First-principles data

r2SCAN+rVV10 predicts that triclinic C6H20FeN14O8 (space group P-1) has a N 2p electron count per atom (filled states) of 2.9, a normalized first moment of the occupied N 2p projected density of states about the VBM of -6.12 eV, a H 1s electron count per atom (filled states) of 0.4 and a normalized first moment of the occupied H 1s projected density of states about the VBM of -9.52 eV.

r2SCAN+rVV10 predicts that CaHf8S16 (space group P-3m1) has a Hf 5d electron count per atom (filled states) of 2.7, a S 3p electron count per atom (filled states) of 4.6 and a normalized first moment of the occupied S 3p projected density of states about EF of -4.16 eV.

r²SCAN predicts that monoclinic K2SbF5 (space group P21/c) has a F 2p electron count per atom (filled states) of 5.7 and a normalized first moment of the occupied F 2p projected density of states about the VBM of -3.23 eV.

r²SCAN gives orthorhombic PdIn (space group Cmcm) a Pd 4d electron count per atom (filled states) of 9.4, a normalized first moment of the occupied Pd 4d projected density of states about EF of -3.36 eV, an In 5s electron count per atom (filled states) of 1.0, a normalized first moment of the occupied In 5s projected density of states about EF of -6.51 eV, an In 5p electron count per atom (filled states) of 2.0 and a normalized first moment of the occupied In 5p projected density of states about EF of -3.79 eV.